{"formula": "Cd3ZnS3Te", "sg": "Cm", "xc": "LDA", "remark": "doubtful: it includes the strain energy of another functional's geometry", "formation energy [eV per atom]": -0.54}